1. SrP3 in C2/m: the study of doping limits (r²SCAN, against HSE06's band edges) E_C − E_F at the n-type doping limit -0.53 eV, p-type Fermi-level pinning energy above the valence-band maximum -1.52 eV, lower of the two doping limits, each measured into the gap from its band edge -1.52 eV
2. Mg2Ni3Pt in Cmcm: r2SCAN formation energy from the elements -0.35 eV per atom
3. RuO2 in I4_1/amd: r2SCAN compression modulus 197 GPa [experiment: RuO2 (rutile, P42/mnm): bulk modulus = 270 GPa (K' assumed 4)]
4. (100) TaCoSi surface in F-43m, no spin: r2SCAN surface energy 3.17 J/m^2
5. (0001) LiAsTeO6 surface in P-31c: r2SCAN surface energy 0.26 J/m^2
6. Ca4Bi9CdSbO30 in P3: r²SCAN+rVV10 formation energy from the elements -1.49 eV per atom
7. CsTi2OTe2 in P4/mmm: PBEsol cell volume per atom 24.1 Å³ per atom
8. ordered RuTe0.5S1.5 in P2_1: r²SCAN+rVV10 mass density 7.07 g/cm^3, cohesive energy (E_coh) 4.73 eV per atom
9. Hf3Sn2O8 in P2_1/c: r2SCAN cell volume per atom 13.5 Å³ per atom
10. Pt2CuSi2 in P-3m1: r2SCAN cell volume per atom 15.0 Å³ per atom
11. Ba2AgBiTe in P6_3/mmc: r²SCAN+rVV10 formation energy from the elements -1.32 eV per atom
12. ScZr3C3N in R3m: r2SCAN magnetic moment 0.00 Bohr magnetons per atom
13. (100) Ti5Os8Ge3 surface in Pm-3m: r2SCAN surface energy 3.05 J/m^2
14. RbZnP in P6_3/mmc, Be_i center: r²SCAN, against HSE06's band edges ionization energy of the deepest defect level, measured from the nearer band edge 0.41 eV
15. Ca4CuB3N6 in Im-3m: r²SCAN+rVV10 magnetic moment 0.00 Bohr magnetons per atom
16. K2Sr2Te3 in R-3m: vdW-DF-cx cell volume per atom 38.5 Å³ per atom
17. SrCdHf2O6 in R-3: r2SCAN formation energy from the elements -3.16 eV per atom
18. Ca4Hf3Ta2N10 in C2/m: r2SCAN mass density 7.96 g/cm^3, energy relative to competing phases 32 meV atom⁻¹, cohesive energy (E_coh) 6.43 eV per atom
19. NiOs9Cu6Zn2H2 in P3m1: r2SCAN magnetic moment 0.00 Bohr magnetons per atom
20. Ag5AlTe4 in P1: r²SCAN+rVV10 formation energy from the elements -0.14 eV per atom
21. NaLiSn2N2 in Pm: r²SCAN+rVV10 mass density 4.99 g/cm^3, energy relative to competing phases 35 meV atom⁻¹, cohesive energy (E_coh) 3.47 eV per atom
22. Ni2Cu10AgAu11 in P4/mmm: r2SCAN formation energy from the elements -0.02 eV per atom
23. BiHf7Si7BO32 in Pmm2: r²SCAN+rVV10 formation energy from the elements -3.26 eV per atom
24. WFe39Co2Si12As4 in Cmm2: r2SCAN (remark: the magnetic order is undecided) magnetic moment 1.56 Bohr magnetons per atom